DFT results

We ran r2SCAN on Ta3Si [P42/n] and found that its product of bulk resistivity and electron mean free path is 38.6 10⁻¹⁶ Ω m², its best-axis ρλ product is 35.1 10⁻¹⁶ Ω m², its ρ × λ (worst-case axis) is 40.6 10⁻¹⁶ Ω m² and its spin polarization of the current (negative for minority spin) is 0.00 %.
When SmTi4N6 [Cmcm] is calculated with r2SCAN, the product of bulk resistivity and electron mean free path is 35.0 10⁻¹⁶ Ω m², the best-axis ρλ product is 16.5 10⁻¹⁶ Ω m², the ρ × λ (worst-case axis) is 84.8 10⁻¹⁶ Ω m² and the spin polarization of the current (negative for minority spin) is 0.00 %.